First-principles data

formula; space group; case; method; remark; average strain perpendicular to the loading direction [%]
L12 TiCo3; -; uniaxial [111] strain of +1.6%; DFT-PBEsol; doubtful; -0.368
niobium(IV) sulfide; R-3m, #166; uniaxial [1-100] strain of +4.5%; r2SCAN+D3(BJ); -; -0.874
AuVF6; R-3, #148; uniaxial [0001] strain of +3%; DFT-HSE06; -; -1.007
Nb3MoRu2; P4/mmm, #123; uniaxial [001] strain of -0.75%; DFT-r2SCAN; -; 0.222
Hf5TaAg2; P-4m2, #115; uniaxial [001] strain of -1.2%; DFT-r2SCAN; -; 0.279
Zr2RuGe2; P4/mbm, #127; uniaxial [110] strain of +1%; DFT-r2SCAN; -; -0.262
NbW2MoS8; P3m1, #156; uniaxial [1-100] strain of +2.4%; r2SCAN+rVV10; -; -0.468
Zn5In2S8; I-4m2, #119; uniaxial [110] strain of -0.8%; DFT-HSE06; -; 0.332